Simulation summary

Within GGA-PBE, trigonal Ga₂NAs (P3m1) (under biaxial strain of -0.5% in the (101̄0) plane) is found to have a DOS near E_F (about ±0.2 eV) of 0.142 states/eV per atom, an elastic strain energy of 0.465 meV atom⁻¹ and an average of the two in-plane principal stresses (tension taken as positive) of -0.826 GPa.